Calculated properties

formula	space group	case	method	remark	result
adsorbed AlH(CH3)F on Al/Ru-terminated RuAl(110)	-	-	r2SCAN+rVV10//rev-vdW-DF2	the same calculation in rev-vdW-DF2 missed its lab check; some starts fell apart, so it may be short-lived; the slab's lower magnetic state isn't used	adsorption energy (negative if bound) -3.13 eV; formation energy (against Al(s), CH4(g), HF(g) and H2(g)) -3.30 eV
reaction Al(C2H5)2(Cp)* → Al(C2H5)(Cp)* + C2H5* on Al/Cu-terminated θ-CuAl2(101)	-	-	harmonic transition-state theory on RPBE//rev-vdW-DF2	-	log10 of the forward rate constant in s⁻¹ (200 °C) 6.2; log10 of the forward rate constant in s⁻¹ (300 °C) 7.1; log10 of the forward rate constant in s⁻¹ (400 °C) 7.8; log10 of the backward rate constant in s⁻¹ (300 °C, per site at unit coverages) 5.1; log10 of the reaction probability per collision from the gas (300 °C) -11.6
O dangling bond attached through one Ge back-bond near the GeO2/Ge(111) interface	-	5.3 Å into the amorphous GeO2 from interface 2	HSE06 hybrid DFT	one site in one model; one charge is only metastable; this method missed its lab check	transition level above valence band of Ge (0/-1) -0.60 eV; transition level below conduction band of Ge (0/-1) 1.27 eV; transition level above valence band of amorphous GeO2 (0/-1) 2.77 eV; transition level below conduction band of amorphous GeO2 (0/-1) 2.42 eV
amorphous In-Ga oxide (In:Ga = 2:1)	-	O atom (bonded to 2 In and 1 Ga; 3.49 Å from the defect) at an O vacancy with one H 2.6 Å away (charge -1; as H on metal; the missing O was bonded to 2 In and 1 Ga; the metals nearest to the vacant site are In at 1.4 Å, In at 1.9 Å, Ga at 2.2 Å, In at 3.4 Å and In at 3.4 Å)	r2SCAN meta-GGA	not checked against measurements; a learned potential made the glass; metals trap two of the electrons, and in HSE06 such forms are almost never as stable as charge +1; without the cell's charged background, about 0.2 eV higher per unit of positive charge; with the core hole its sign may differ	initial-state O 1s binding-energy shift (relative to its element's mean in the defect-free film) 0.17 eV; initial-state O 1s binding-energy shift (relative to the same atom without the defect) 0.11 eV
thermal ALD cycle Mo(CO)6 / purge / CH3CH(CH3)OH / purge for Mo on Mo(110)	-	doses: 10 Pa for 2 s then 100 Pa for 10 s, with 5 s purges	a mean-field microkinetic model on r2SCAN+rVV10//rev-vdW-DF2 (worse than guessing on published processes)	this model missed its lab check; the model has no sink for the precursor's carbon, so any that stays limits growth; saturation is unsure, as dense layers rebuild the surface; unlimited, CVD-like growth from an endless supply of gas, with solid C favoured	net Mo growth per cycle (400 °C) 12 atoms/nm²
cyclo[C(CH3)N(CH3)SiN(CH3)] on Ni/Si-terminated NiSi(010) (b < a < c)	-	-	r2SCAN+rVV10//rev-vdW-DF2	the same calculation in rev-vdW-DF2 missed its lab check	formation energy (against CH4(g), NH3(g), SiH4(g) and H2(g)) 3.03 eV
a-InGaO (In:Ga = 1:5)	-	O atom (bonded to 1 In and 2 Ga; 3.26 Å from the defect) at an O vacancy holding two H (charge +2; as one H on metal and a hydroxyl; the missing O was bonded to 1 In and 2 Ga; nearest metals Ga at 1.8 Å, Ga at 1.9 Å, In at 2.5 Å, Ga at 3.2 Å and Ga at 3.6 Å)	r2SCAN meta-GGA	such values missed their lab check; a learned potential made the glass; the sign means little, as η is near 1	quadrupole coupling C_Q of ¹⁷O 4.13 MHz; field-gradient asymmetry η 0.90
BN	F-43m	interstitial Al, charge +1	DFT (PBEsol)	from a small supercell, whose images affect the defect strongly	distance from Al to N (the 3 nearest N) 1.75 Å; stretching force constant between Al and N (the 3 nearest N) 21.6 eV/Å²; distance from Al to N (the 4th nearest N) 1.78 Å; stretching force constant between Al and N (the 4th nearest N) 19.2 eV/Å²
2×1-reconstructed Si(001), otherwise H-terminated	-	reaction GeH3SiH3(g) → GeH3* + SiH3* (dissociative adsorption) at neighbouring atoms of two dimers in one row (bare Si and bare Si), 2.36 nm² cell	r2SCAN+rVV10	not checked against measurements	adsorption energy before reaction (negative if bound) -0.42 eV; reaction energy (from the separated reactants to the product, at the best site found) -2.74 eV
amorphous indium gallium zinc oxide with an atomic ratio of In:Ga:Zn = 2:3:1	-	In atom (bonded to 5 O; 3.56 Å from the defect) at interstitial H (charge -1; as H on metal; nearest metals In at 1.8 Å, In at 2.1 Å, Ga at 2.7 Å, Ga at 2.8 Å and In at 3.2 Å)	r2SCAN meta-GGA	such values missed their lab check, which had only other elements; a learned potential made the glass; the structure isn't a minimum in HSE06; usually not the lowest form at this charge; includes a lasting rearrangement of the glass	quadrupole coupling C_Q of ¹¹⁵In 207 MHz; field-gradient asymmetry η 0.57
the reaction SiH2Cl2* → SiHCl2* + H* on Si-terminated TaSi2(10-12) precovered with 7.9 Br per nm²	-	1.53 nm² cell	RPBE//rev-vdW-DF2	the layer has a lower arrangement that the search missed; the surface itself rearranges; the layer rearranges into a higher form than its reference, and a lower one may exist; may include a further rebuilding of the surface; the barrier may be far too high, as the top wasn't joined to the reactant; no saddle, as the path falls straight to the products	energy of the proposed path's top relative to the gas-phase reactant 2.84 eV
a-InZnO (In:Zn = 1:5)	-	Zn atom (bonded to 4 O; 3.59 Å from the defect) at interstitial H (charge +1; as a hydroxyl; nearest metals Zn at 2.4 Å, Zn at 2.5 Å, Zn at 2.5 Å, Zn at 2.6 Å and Zn at 2.6 Å)	r2SCAN meta-GGA	such values missed their lab check; a learned potential made the glass; includes a lasting rearrangement of the glass	quadrupole coupling C_Q of ⁶⁷Zn 12.4 MHz; field-gradient asymmetry η 0.40
single Ni adatom on β-Si3N4(10-10) with 4.5 NH2 and 4.5 NH per nm²	-	unreacted with the surface	HSE06+D3(BJ)//r2SCAN+rVV10	the same calculation in r2SCAN+rVV10 missed its lab check; may include a change of the surface itself; an atom lies within the surface	binding energy against the free atom (positive if bound) 1.12 eV
addition channel of the gas-phase VOCl3 + HI reaction leading to V(OH)Cl3I	-	-	transition-state theory with Eckart tunneling on PW6B95-D3(BJ)//ωB97X-D3(BJ)	not checked against measurements; may be far slower at low pressure	log10 of the rate constant in cm³ molecule⁻¹ s⁻¹ (100 °C, high-pressure limit) -26.3; log10 of the rate constant in cm³ molecule⁻¹ s⁻¹ (200 °C, high-pressure limit) -23.6; log10 of the rate constant in cm³ molecule⁻¹ s⁻¹ (300 °C, high-pressure limit) -21.8; log10 of the rate constant in cm³ molecule⁻¹ s⁻¹ (400 °C, high-pressure limit) -20.5
wurtzite GaN with Ca on 12.5% of the cation sites and Sn on 12.5% of the cation sites	-	stress-free, one quasi-random Ga36Ca6Sn6N48 cell, uniform polarization reversal through the layered hexagonal structure	DFT (PBEsol)	not checked against measurements	switching barrier 325.9 meV per formula unit; energy of the reversed state relative to the start, with the dopants left in place -2.4 meV per formula unit; spontaneous polarization (half the charge switched along c) 122.2 μC/cm²
hydroxylated monoclinic HfO2(001), with 7.6 bridging OH per nm², then modified (added HCl: 5.7 per nm²)	-	recoil ejection of H2O from the surface, kick along the outward normal to the group H2O as a whole, which has 1 O-Hf bond to the surface and whose O lies 1.14 Å below the highest atom, 1.06 nm² cell at 0 K	r2SCAN molecular dynamics	not checked against measurements; may be off, as the trajectory didn't conserve energy well; the threshold for a recoil of one of its atoms alone could be quite different	threshold recoil energy 1.91 eV; ratio of the threshold recoil energy to the frozen-atom removal energy 0.95
SiHF(ads) → SiF(ads) + H(ads) on the Ir(100) surface	-	-	rev-vdW-DF2	this method missed its lab check; the saddle is mainly another motion than the bond's breaking	activation barrier from the adsorbed reactant 0.02 eV
zinc-blende ZnSe	-	selenium-site arsenic (AsSe), net spin 1 μB at charge 0 and 0 μB at charge -1	DD-r2SCAN + one-dimensional multiphonon theory with HSE06 coupling	the carrier changes its orbital on the way; from an extrapolated curve; such values missed their lab check badly, and real capture can be far faster	direct multiphonon capture cross-section at 300 K (hole capture at charge -1) 6.8e-15 cm²
clean monoclinic ZrO2(-111) slab	-	C atom (bonded to O, and to Zr of the surface) of intact adsorbed CO, coverage 0.75 per nm²	r2SCAN ΔSCF on r2SCAN+rVV10 geometries	not checked against measurements	initial-state part of the C 1s shift (relative to C bonded to O in gaseous CO) 0.97 eV
the gas-phase dissociation AsCl2(NiPr2) → AsCl(NiPr2) + Cl	-	-	B2GP-PLYP-D3(BJ)//ωB97X-D3(BJ)	not checked against measurements	bond dissociation energy at 0 K 3.29 eV
interstitial Ag near the interface of amorphous Al2O3 on amorphous InGa3Zn2O8	-	1.5 Å into the amorphous InGa3Zn2O8 from interface 2, bonded to 4 O at charge +3, bonded to 3 O + 1 Zn at charge +1	TASK	one site in one model; one charge is only metastable; the glass itself may hold the carrier; includes a wider rearrangement of the stack; the defect moves or rebonds away from this site; not converged with the cell's size	transition level above valence band of amorphous InGa3Zn2O8 (+3/+1) -0.14 eV; transition level above valence band of amorphous InGa3Zn2O8 (+2/+1) -0.28 eV
alpha-quartz SiO2	P3221	Al on Si's site next to interstitial H, net spin 0 μB at charge 0 and 1 μB at charge -1	HSE06 hybrid DFT	one charge is never the lowest (negative U); such values missed their lab check	relaxation energy (charge 0, from the geometry of charge -1) 5.77 eV
rhombohedral LaAlO3	R-3c	Mg on Al's site next to interstitial H, charge 0, C1 symmetry	r2SCAN meta-GGA	may depend on the cell's size and k-points	bond length H-O (at the defect) 0.987 Å; distance H···O (to the nearest acceptor that the defect's H faces) 1.695 Å; bond length Mg-H (at the defect) 1.888 Å; net spin moment 0 μB
ferroelectric o-phase (Pca21) Hf0.5Zr0.5O2 (001) layer between two grounded Ti-terminated TiN (111) contacts	-	8 cation planes thick, ordered alloy, rock-salt TiN strained to fit the film, abrupt single-domain model, polarization counted from cubic fluorite, with 1/2 O removed and 1/2 F added for each outermost cation at its top interface, polarized away from the top interface, planes counted from the interface that the polarization points away from	r2SCAN+rVV10	not checked against measurements; the film became distorted at an interface	out-of-plane polar cation-anion offset in cation plane 2 0.25 Å; out-of-plane polar cation-anion offset in cation plane 3 0.26 Å; out-of-plane polar cation-anion offset in cation plane 4 0.26 Å; out-of-plane polar cation-anion offset in cation plane 5 0.26 Å; out-of-plane polar cation-anion offset in cation plane 6 0.26 Å; out-of-plane polar cation-anion offset in cation plane 7 0.18 Å